Fe$_2$SeTe (P$\bar{3}$m1); SCAN; net magnetic moment 1.35 μB/atom
ZrTi$_2$PbO$_6$ (R32); DFT (PBE); density of states within about 0.2 eV of the Fermi level 0.460 states/eV per atom; spin polarisation near the Fermi level 69.89 %; largest spin moment on one atom 0.720 μB
neodymium oxyselenide (P$\bar{3}$m1), -2% biaxial strain in the (0001) plane; DFT (r2SCAN); largest spin moment on one atom 2.683 μB
Ga$_2$In$_2$PAs$_3$ (R3m); DFT (r2SCAN); volume 24.9 Å³/atom
Al$_8$Mo$_3$ (C2/m); DFT (PBEsol); density of states within about 0.4 eV of the Fermi level 0.200 states/eV per atom
Bi$_3$SbTe$_6$, two-dimensional crystal; DFT (PBE); lattice constant a 4.388 Å; lattice constant b 7.616 Å; mean distance to the nearest neighbour 3.078 Å; height between the outermost atoms 7.547 Å; shortest distance from Te to its first shell of neighbours 2.972 Å; longest distance from Te to its first shell of neighbours 3.301 Å
AlRe$_2$Y$_2$Sb (Amm2), on the lattice of Y2Mn2AlSb; DFT (PBEsol); density of states within about 0.2 eV of the Fermi level 0.616 states/eV per atom
V$_3$W$_2$C$_5$ (I$\bar{4}$m2), on the lattice of W2Si3C5; DFT (LDA); density of states within about 0.2 eV of the Fermi level 0.594 states/eV per atom
YCo2Ge2 (I4/mmm); DFT (PBE); volume 15.9 Å³/atom
W$_2$S$_3$Te (Imm2), +0.5% uniaxial strain along [100]; rev-vdW-DF2 (remark: doubtful: the gap is so narrow that the bands may be inverted); mean electron effective mass 0.43 m_e
InGaAl2N4 (P1); PBE+D3(BJ) (remark: doubtful: it includes the strain energy of another functional's geometry); energy relative to the Pmm2 order 0.730 meV/atom
barium titanate (Pm$\bar{3}$m), on the lattice of PbTiO3; DFT (PBEsol); mean electron effective mass 0.55 m_e; vs expt.: unstrained BaTiO3 (P4mm): electron mass 6.5 m_e
Al$_2$InYO$_6$ (Cm); DFT (PBEsol); density 4.764 g/cm³; mean distance to the nearest neighbour 1.851 Å; lattice constant a 12.97 Å; lattice constant b 3.236 Å; lattice constant c 5.967 Å; β of the conventional cell 100.2 °
zinc-blende SiGe, +3.6% biaxial strain in the (110) plane; DFT (PBEsol); lowest optical phonon at the zone centre (negative if imaginary) 372.7 cm⁻¹
BAlN$_2$ (P3m1); PBEsol0; calculated band gap 6.19 eV
Hg$_4$S$_3$Te (P$\bar{4}$m2), Pmm2 order; DFT (LDA); volume 26.9 Å³/atom
Ga$_2$NP (P3m1); DFT (r2SCAN); density of states within about 0.2 eV of the Fermi level 0.066 states/eV per atom
Sn$_5$MgSe$_6$ (Cmm2); DFT (LDA); calculated band gap 0.00 eV
lanthanum gallate (Imma); DFT (PBE); density 6.986 g/cm³; mean distance to the nearest neighbour 2.082 Å; lattice constant a 5.543 Å; lattice constant b 7.863 Å; lattice constant c 5.598 Å; shortest distance from Ga to another atom 2.002 Å; vs expt.: LaGaO3 (perovskite, Pnma): density 7.208 g/cm³ (from unit-cell volume)
Mo$_6$LuS$_8$ (R$\bar{3}$), +1.2% biaxial strain in the (0001) plane; DFT (LDA); energy relative to the unstrained cell 2.274 meV/atom; mean in-plane stress, positive in tension 1.874 GPa
antimony telluride, two-dimensional crystal, +2% biaxial strain in its plane; DFT (PBE); electron affinity 4.63 eV
CuMo (R$\bar{3}$m); DFT (PBE) (remark: doubtful: it includes the strain energy of another functional's geometry); formation energy 0.35 eV/atom
BST50 (Pm), -1.5% uniaxial strain along [100]; DFT (PBE); longest distance from Ti to its first shell of neighbours 2.312 Å; mean transverse strain 0.647 %
NiHfSi$_2$ (Pmn2$_1$), +1.5% biaxial strain in the (001) plane; DFT (PBEsol); lattice constant a 3.888 Å; lattice constant b 5.700 Å; lattice constant c 5.069 Å; density 8.673 g/cm³; mean distance to the nearest neighbour 2.457 Å; shortest distance from Ni to its first shell of neighbours 2.383 Å
BiSbSeTe$_2$ (R3m); PBE+D3(BJ); bulk modulus 39 GPa
Mo$_3$WSe$_3$S$_3$Te$_2$ (Pm), +4.5% biaxial strain in the (001) plane, other dimensions held; PBE+D3(BJ); energy relative to the unstrained cell 51.20 meV/atom; mean in-plane stress, positive in tension 8.500 GPa
nickel disilicide (Fm$\bar{3}$m); DFT (PBEsol); bulk modulus 159 GPa
VNb (Pm$\bar{3}$m), on the lattice of NbW; SCAN; net magnetic moment 0.75 μB/atom
TaNb3N4 (P-6m2), +0.75% uniaxial strain along [0001]; DFT (PBEsol); lattice constant a 5.856 Å; lattice constant c 2.882 Å; density 10.01 g/cm³; mean distance to the nearest neighbour 2.213 Å; shortest distance from Nb to its first shell of neighbours 2.218 Å; longest distance from Nb to its first shell of neighbours 2.229 Å
Ti$_2$BiKO$_6$ (Amm2); DFT (PBE); volume 12.8 Å³/atom
ScAlO$_3$ (P3m1); DFT (PBE); mean electron effective mass 0.45 m_e
ReMoS$_4$, two-dimensional crystal, +1.6% biaxial strain in its plane; DFT (PBE); density of states within about 0.2 eV of the Fermi level 0.588 states/eV per atom; energy relative to the unstrained cell 3.995 meV/atom; mean in-plane stress, positive in tension 1.016 N/m